Calculated properties

DFT (r2SCAN) predicts that NaSr3NbO6 (space group R-3c) (at 600 K) has a κL along a of 2.1 W m-1 K-1, a lattice thermal conductivity κl in the b direction of 2.1 W m-1 K-1 and a lattice thermal conductivity along the c axis of 2.3 W m-1 K-1.
DFT (r2SCAN) predicts that Mg3BN3 (magnesium boron nitride) (space group P63/m) (600 K) has a κL along a of 6.7 W m-1 K-1, a lattice thermal conductivity κl in the b direction of 6.7 W m-1 K-1 and a lattice thermal conductivity along the c axis of 6.3 W m-1 K-1.